Computed values

Q: What does LDA give for the (100) surface of LaPd2As2 [I4/mmm] (6.4 Å film) (remark: doubtful)?
A: The density of states within about 0.2 eV of the Fermi energy is 0.504 states/eV per atom.

Q: What does GGA-PBE give for the (0 1 0) monoclinic hafnium(IV) oxide surface (5.2 Å film)?
A: The IP is 3.90 eV.

Task: estimate the GGA-PBEsol result for the neutral point defect Hf_Zr (site 1 of 2) in HfZr3O8 [P-4m2, no. 115] (48-atom cell).
Answer: average displacement of first-nearest-neighbor atoms away from the defect site -0.018 Å and maximum host-atom displacement Δr_max 0.018 Å

Q: What does GGA-PBEsol give for yttrium monoaluminate [R-3c, no. 167]?
A: The highest Gamma-point phonon wavenumber of the calculated cell is 763.4 cm⁻¹.

Q: What does LDA give for the neutral point defect P_As in Ga2AsP [P-4m2, no. 115] (32-atom cell, from the pure elements)?
A: The formation enthalpy is -0.20 eV.

Q: What does PET-MAD-S 1.6 (machine-learned potential) give for the (010) surface of Al3GaP4 [Cm] (5.8 Å film)?
A: The specific surface energy is 0.94 J m⁻².

Q: What does HSE give for Ge3Sn2SiN8 [Pm, no. 6]?
A: The calculated band gap Eg is 2.78 eV.

Experimentally, Bi2Te3 (R-3m) has an ionisation energy of 5.3 eV (photoemission threshold).
Q: What does LDA give for an atomically thin sheet of tellurobismuthite (dibismuth tritelluride) (1 layer)?
A: The IP is 5.41 eV.